ZrSb2 (I4/mcm), (112) surface, slab: large; DFT-r2SCAN; adsorption energy E_ads of F at the r2SCAN level -1.88 eV
(001) Rh3Au2Al4 surface (I4/mmm, No. 139), slab: large; DFT-r2SCAN; adsorption energy E_ads of F at the r2SCAN level 0.72 eV
FeGa (P6/mmm), (0001) surface; DFT-r2SCAN; adsorption energy E_ads of F at the r2SCAN level -1.15 eV
(11-21) FePdP surface (P-62m, No. 189), slab: large; DFT-r2SCAN; adsorption energy E_ads of F at the r2SCAN level -0.82 eV